DFT-PBEsol predicts that ordered Ta0.5Nb0.5O2 in P2_1 (carriers: electrons, per-atom: 0.1) has a superconducting temperature with 0.1 electrons per atom of 20.0 K, a superconducting temperature by anisotropic theory with 0.1 electrons per atom of 22.5 K, an electron-phonon coupling λ with 0.1 electrons per atom of 1.04 and a logarithmic mean energy of the phonons that couple with 0.1 electrons per atom of 23.1 meV.